Simulation summary

GaCr2VN2 (space group P-6m2) / r2SCAN meta-GGA / E_form -0.7 eV/atom
tetragonal NiCs3Cl5 (space group I4/mcm, no. 140) / r2SCAN+U+rVV10 / E_form -1.8 eV/atom